Within r2SCAN with spin–orbit coupling, TaMnFeGa (F4̄3m, no. 216) is found to have a spin magnetization μ₀M of 1.01 T.
Within r2SCAN+rVV10 shifted to the HSE06 gap, CaAuBr₄ (P2₁/c, no. 14) is found to have an index of refraction along b at a wavelength of 589 nm of 2.27, a principal index of refraction at λ = 589 nm with vibration direction 16° from c of 2.38 and a principal refractive index at 589 nm (44° from a) of 2.48.
Within r2SCAN+rVV10, MgSb₂ (Immm, no. 71) is found to have an unscreened Drude ħω_p of 5.45 eV, a minimum Drude plasma frequency over polarization directions of 4.93 eV, an energy of the lowest plasmon mode of 15.22 eV, a −ε_1/ε_2 at 633 nm of 0.26, a total solar absorptance of an opaque surface of 33 % and a VLT (10 nm film) of 16 %.
TlInGeF₆ (P3m1, no. 156) was studied in r2SCAN meta-GGA, where its Bader partial charge averaged over Tl sites equals 0.91 e, its Bader partial charge averaged over In sites equals 0.97 e, its Bader partial charge averaged over Ge sites equals 2.78 e and its Bader partial charge averaged over F sites equals -0.78 e.
Within r2SCAN+rVV10, Sr₆RhAu (C2/m, no. 12) is found to have an interband contribution to ε_2 at 0.5 eV of 49, an interband contribution to ε_2 at 0.75 eV of 39, an interband contribution to ε_2 at 1 eV of 29, an interband contribution to ε_2 at 1.25 eV of 21, an interband contribution to ε_2 at 1.5 eV of 14 and an interband contribution to ε_2 at 2 eV of 8.0.
Within r2SCAN meta-GGA, In₃Zr₃TiS₈ (R3̄m, no. 166) is found to have a total magnetic moment per atom of 0.00 μ_B/atom.
Within r2SCAN meta-GGA, Mg2Pd3Zn4 (C2/m) is found to have a volume-normalized absorption cross section of a small nanosphere in water (400–700 nm) of 22 μm²/μm³ and a volume-normalized absorption cross section of a small nanosphere in water (700–1350 nm) of 3.9 μm²/μm³.
Ba₂Sr₂PdAu₂ (C2/m, no. 12) was studied in r2SCAN meta-GGA, where its principal EFG component V_zz at the Ba site equals 5.05 ×10²¹ V/m², its asymmetry parameter η of the Ba EFG tensor equals 0.08, its size of the Ba NMR quadrupolar coupling C_Q equals 28.8 MHz, its highest Ba NQR frequency equals 14.4 MHz, its principal EFG component V_zz at the Sr site equals -4.97 ×10²¹ V/m² and its asymmetry parameter η of the Sr EFG tensor equals 0.32.
Ba₂FeInO₆ (Fm3̄m, no. 225) was studied in r2SCAN+U, where its volume magnetization μ_0M equals 0.29 T and its spin polarisation at the Fermi level equals -58 %.
Within r2SCAN+rVV10, C₁₅H₁₄O₂ (P1̄, no. 2) is found to have an electron effective mass m_n* (density of states) of 4.4 mₑ, a conduction-band effective DOS at 300 K of 2.3e+20 cm⁻³, an energy offset of the second conduction band from the first of 0.20 eV, a hole effective mass of 7.1 mₑ, an effective hole mass for density of states calculations of 8.0 mₑ and an effective density of states in the valence band at 300 K of 5.6e+20 cm⁻³.
La₄Bi₃As (Cmmm, no. 65) was studied in r2SCAN+rVV10, where its plasma frequency ω_p equals 0.92 eV, its rms band velocity at the Fermi level equals 3.76 ×10⁵ m/s, its product of resistivity and mean free path equals 236 ×10⁻¹⁶ Ω m², its lowest Drude plasma frequency equals 0.85 eV, its largest principal plasma frequency equals 1.01 eV and its resistivity–mean free path product along the best axis equals 198 ×10⁻¹⁶ Ω m².
Mg2In2Ga15 (R-3m) was studied in r2SCAN meta-GGA, where its density of states at the Fermi energy equals 0.39 per eV per atom.